DFT results

According to r2SCAN, from the Fermi surface, Sc₅CN₄ (space group I4/m, no. 87) has a mean plasma frequency of 3.33 eV. At the r2SCAN+rVV10, from the Fermi surface level, ScTe (space group Fm-3m) shows a mean plasma frequency of 5.19 eV. At the r2SCAN, from the Fermi surface level, Mg2PdSb (space group F-43m) shows a mean plasma frequency of 5.54 eV. According to r2SCAN, from the Fermi surface, rhenium disilicide (space group I4/mmm, no. 139) has a mean plasma frequency of 6.44 eV. According to r2SCAN, from the Fermi surface, Ti4Os3 (space group I4/mmm) has a mean plasma frequency of 3.57 eV. At the r2SCAN+rVV10, from the Fermi surface level, Nb₄PTe₄ (space group Pbam, no. 55) shows a mean plasma frequency of 1.48 eV. According to r2SCAN, from the Fermi surface, spinel LiTi₂O₄ (space group Fd-3m, no. 227) has a mean plasma frequency of 2.22 eV. According to r2SCAN, from the Fermi surface, SrAuIn₄ (space group Cmcm, no. 63) has a mean plasma frequency of 4.63 eV. At the r2SCAN+rVV10, from the Fermi surface level, Po₂Te₃ (space group R-3m, no. 166) shows a mean plasma frequency of 9.38 eV. According to r2SCAN, from the Fermi surface, TaNbN₂ (space group P-6, no. 174) has a mean plasma frequency of 2.98 eV. At the r2SCAN, from the Fermi surface level, eta-Ta2N3 (space group Pnma) shows a mean plasma frequency of 2.63 eV. According to r2SCAN+rVV10, from the Fermi surface, KAu₁₁Ga₂₀ (space group P4/mmm, no. 123) has a mean plasma frequency of 5.33 eV. According to r2SCAN, from the Fermi surface, InTiNb₂O₆ (space group P6₃/mcm, no. 193) has a mean plasma frequency of 2.28 eV. According to r2SCAN, from the Fermi surface, ScHfC₂ (space group R-3m, no. 166) has a mean plasma frequency of 6.24 eV. At the r2SCAN, from the Fermi surface level, Pa₅Ni₄In (space group P4/m, no. 83) shows a mean plasma frequency of 2.92 eV. According to r2SCAN+rVV10, from the Fermi surface, Ba2HgTaO6 (space group Fm-3m) has a mean plasma frequency of 3.37 eV. According to r2SCAN+rVV10, from the Fermi surface, MgHf₃S₆ (space group C2/m, no. 12) has a mean plasma frequency of 3.52 eV. According to PBEsol, from the Fermi surface, HoScHg (space group Pnma) has a mean plasma frequency of 1.43 eV. At the r2SCAN+rVV10, from the Fermi surface level, Fr₄Pd (space group Cmcm, no. 63) shows a mean plasma frequency of 2.17 eV. At the r2SCAN+rVV10, from the Fermi surface level, PtTe₆ (space group R-3, no. 148) shows a mean plasma frequency of 5.60 eV. According to r2SCAN, from the Fermi surface, Be₂GaN (space group P6₃/mmc, no. 194) has a mean plasma frequency of 6.32 eV. According to r2SCAN, from the Fermi surface, Li₃NiIr₅Zn (space group Cm, no. 8) has a mean plasma frequency of 4.13 eV. According to r2SCAN, from the Fermi surface, HfGe (space group Cmcm, no. 63) has a mean plasma frequency of 3.77 eV. According to r2SCAN, from the Fermi surface, Cu₄CdSn (space group P6₃mc, no. 186) has a mean plasma frequency of 5.35 eV. According to r2SCAN+rVV10, from the Fermi surface, TaAu₂ (space group I4/mmm, no. 139) has a mean plasma frequency of 4.36 eV. At the r2SCAN+rVV10, from the Fermi surface level, Li4Ir3F (space group P63/mmc) shows a mean plasma frequency of 6.55 eV. At the r2SCAN+rVV10, from the Fermi surface level, Rb₆PdH₂ (space group C2/m, no. 12) shows a mean plasma frequency of 2.06 eV. At the r2SCAN, from the Fermi surface level, Lu₅CN₄ (space group I4/m, no. 87) shows a mean plasma frequency of 3.21 eV. According to r2SCAN, from the Fermi surface, LiAg₂Sb (space group Cmcm, no. 63) has a mean plasma frequency of 4.18 eV. At the r2SCAN, from the Fermi surface level, ReMnB2 (space group Pmc21) shows a mean plasma frequency of 3.21 eV. According to r2SCAN, from the Fermi surface, CsHo₂Te₃ (space group P6₃/mmc, no. 194) has a mean plasma frequency of 2.75 eV. According to r2SCAN, from the Fermi surface, Dy₂Ni₉Ga₈ (space group R-3m, no. 166) has a mean plasma frequency of 3.05 eV.